Calculated properties

We ran r2SCAN on HSE06 geometries on the complex formed by a vacant O site and a substitutional N impurity at the O site in rutile GeO2 (charge 0, spin 1/2, about C2v symmetry, nucleus: Ge with 1 N at 1.88 Å and 5 O at 1.90 to 1.98 Å, 6.25 Å from the atom with the most spin) (remark: this charge is never the stable one) and found that its ⁷³Ge quadrupolar coupling constant is -14.1 MHz and its net spin within the atom's Voronoi cell is 0.026 electrons.